[hybrid DFT (HSE06)] Ba3In2Te2S4 (space group Imm2): calculated E_g = 2.33 eV